Formula; Space group; Case; measured; Functional; Remark; Result
trigonal CaRhO₆Br; P312; -2.4% biaxial strain in the (0001) plane; -; HSE06; -; "length of lattice vector a 4.891 Å; unit cell dimension c 5.139 Å; calculated density 4.973 g/cm³; minimum first-shell distance around Ca 2.348 Å; maximum first-shell Ca–neighbour separation r_max 2.348 Å; (0001) out-of-plane strain 2.111 %"
orthorhombic Mn₃Cu; Pmmn; -; -; r2SCAN; doubtful; "DOS near EF (about ±0.2 eV) 0.726 states/eV per atom; spin polarization near EF -37.29 %; maximum atom-resolved spin moment 2.918 μB"
monoclinic PtBi₂ (platinum dibismuthide); C2/m; -; -; SevenNet-l3i5 (machine-learned potential); -; bulk elastic modulus 45 GPa
Sn₃S₄Se₂; -; nanosheet, +0.75% biaxial strain in its plane; -; HSE06@PBE; -; calculated bandgap energy 1.7 eV
KTaO3; Cmmm; -; KTaO3 (perovskite, Pm-3m): band gap 3.5 eV; r2SCAN; -; calculated bandgap energy 2.6 eV
Ag8Cu; P-3m1; -; -; EAM (force field); -; "elastic stiffness c44 27.31 GPa; Poisson's ratio νH in the Hill approximation 0.365; aggregate compressional wave velocity VP 3.826 km s⁻¹; speed of sound (shear waves, polycrystal) 1.765 km s⁻¹; ΘD (elastic) 231.9 K"
hexagonal V₂CrC₆; P6/mmm; on the lattice of V2CrB6; -; LDA; -; magnetic moment per atom 0.0 μB/atom
tetragonal HgSnBi₂; P4₂/mmc; -; -; LDA; doubtful: it includes the strain energy of another functional's geometry; energy relative to the Fm-3m ordering 6.014 meV/atom